DFT results

formula	symmetry	system	method	valence band maximum below the vacuum level [eV]
BaBiHMg(101) surface	#129	8.4 Å slab	DFT (r2SCAN)	4.42
RbScGeBr6	P312	(11-20) surface, 14.0 Å film	DFT-PBEsol	6.46
Cs2TiBr5I	I4mm	(100) surface, 7.7 Å film	DFT-PBEsol	6.12
magnesium titanate(100) surface	#2	15.1 Å slab	HISS	7.21
RbIO2F2	Pca21	(100) surface, 4.2 Å film	r2SCAN+rVV10	7.16
K2PdS2(010) surface	#36	22.9 Å slab	AM05	2.85
MnS6Te2	#12	2D form, 1-layer slab	DFT (r2SCAN)	5.73
AsBa2HgSb(010) surface	#11	9.4 Å slab	optB88-vdW	3.93